a free-standing (211) film of 5 cation layers cut from antipolar orthorhombic (Pbca) Hf0.5Zr0.5O2, indexed on a 10.0 × 5.2 × 5.1 Å cell, Hf and Zr in alternate planes, with 3 HF taken up on each face per 90 Å² cell
functional: r2SCAN+rVV10
remark: not checked against measurements; sensitive to the arrangement of H
average bond length of OH bonded to 2 cations on the surface with the higher vacuum level: 2.15 Å
mean QTAIM charge of OH bonded to 2 cations at the surface with the higher vacuum energy level: -0.67 e